DFT results

* CaPb$_{4}$Se$_{5}$(112) surface (I4/mmm, #139): r2SCAN+rVV10 E$_{surf}$ 0.43 J/m²
* Si$_{3}$C (P$\bar{4}$m2, #115): r2SCAN+rVV10 hyperbolic window width ΔE 0.00 eV, chroma C* 5, lightness L* 62, redness (a*) 1, b* (yellowness/blueness) -5, minimum plasma frequency over polarization directions 1.20 eV
* BaAgP (P6$_{3}$/mmc, #194): HSE06 computed lowest direct bandgap 1.18 eV
* LuB$_{3}$O$_{6}$ (Cc, #9): r2SCAN V/N 10.4 Å^3/atom
* ThTi$_{3}$O$_{8}$ (P2/c, #13): HSE06 computed E$_{gap}$ 4.44 eV
* RuOs$_{2}$Al$_{2}$Ge$_{3}$ (P$\bar{4}$n2, #118), temperature: 300: Boltzmann equation in r2SCAN direction-averaged lattice contribution to the thermal conductivity at 300 K from Boltzmann transport theory at the r2SCAN level 1.32 W/(m·K), smallest eigenvalue of the κ$_{L}$ tensor at 300 K (r2SCAN-BTE) 0.86 W/(m·K), r2SCAN Boltzmann-transport lattice thermal conductivity anisotropy (highest/lowest direction) at 300 K 1.81, average phonon linewidth-to-frequency ratio at 300 K from the Boltzmann transport equation with r2SCAN 3.76 %, wave-like tunneling fraction of the lattice thermal conductivity at 300 K from the Boltzmann transport equation with r2SCAN 31.50 %
* Na$_{4}$MgHgF$_{8}$ (F$\bar{4}$3m, #216): r2SCAN shear modulus of elasticity 8 GPa, E 22 GPa
* Ca$_{2}$Te$_{5}$Cl$_{2}$ (Cmcm, #63): r2SCAN optical transmission window width above the lowest-energy plasmon 0.00 eV, hyperbolic window width ΔE 3.24 eV, chroma C* 4, lightness L* 86, redness (a*) -2, b* (yellowness/blueness) 4